{"compound": "NpNiSi2", "space_group": "Cmcm", "method": "r²SCAN", "density [g/cm³]": 8.83, "energy above competing phases [meV/atom]": -56, "cohesive energy [eV/atom]": 5.35, "states at Fermi level [per eV per atom]": 0.47}